Computed values

formula	system	theory	remark	a_iso(¹⁷O) [MHz]	A_dip(¹⁷O) (A∥ = A_iso + 2A_dip) [MHz]
monoclinic ZrO2	La substituting for Zr (LaZr), charge +2, spin 3/2, about C1 symmetry, nucleus: O with 1 O at 2.10 Å and 4 Zr at 2.22 to 2.45 Å, 8.09 Å from the atom with the most spin	r2SCAN on HSE06 geometries	a lower, rearranged state exists; in a test radical the isotropic part was over 25% off the all-electron value	-30.4	-23.1